compound & space group & case & theory & density of states within about 0.4 eV of the Fermi level [states/eV per atom] \\
\hline
TaRu2Rh & P4/mmm & neutral Rh-on-Ta antisite, 32-atom cell & BEEF-vdW & 0.974 \\